Simulation summary

* Ba$_{2}$EuPaO$_{6}$ (barium europium protactinium oxide) (P2$_{1}$/c, No. 14): r2SCAN shifted to the HSE06 gap refractive index n for 589 nm light polarised normal to (001) 1.95, refractive index n$_{b}$ at 589 nm 1.96, RI at 589 nm (along a) 1.97
* LuICl$_{2}$ (C2/m, No. 12): DFT-HSE06 calculated minimum direct band gap 4.85 eV, calculated band gap including spin-orbit coupling 4.40 eV, calculated direct gap E$_{g}$,dir with spin-orbit coupling included 4.62 eV
* Na$_{2}$NiGaO$_{4}$ (sodium nickel gallium oxide) (P2/m, No. 10): r2SCAN+U shifted to the HSE06 gap refractive index at 589 nm for light polarized nearly perpendicular to the ab plane 2.04, refractive index n$_{b}$ at 589 nm 2.66, n(589 nm) at 4° from the a axis 3.18
* LaPdZn$_{3}$ intermetallic (Cmcm, No. 63): DFT-r2SCAN average atomic basin volume of lanthanum from Bader analysis 22.8 Å³, average atomic basin volume of palladium from Bader analysis 23.1 Å³, average atomic basin volume of zinc from Bader analysis 17.1 Å³
* Cs$_{4}$H$_{2}$ClF (Imma, No. 74): r2SCAN+rVV10 E$_{f}$ -1.42 eV atom⁻¹
* YbRu$_{2}$O$_{6}$ (ytterbium ruthenium oxide) (P$\bar{3}$1m, No. 162): DFT-r2SCAN magnetic moment per atom 0.00 Bohr magnetons per atom
* Sr$_{4}$P$_{2}$O (Cmce, No. 64): r2SCAN+rVV10 stiffness coefficient c$_{44}$ 34.7 GPa, stiffness coefficient c$_{55}$ 50.8 GPa, stiffness coefficient c$_{66}$ 32.4 GPa
* Li$_{4}$BiNiO$_{6}$ (lithium bismuth nickel oxide) (C2, No. 5): r2SCAN+U max. atomic-sphere spin moment m$_{s}$ 0.98 Bohr magnetons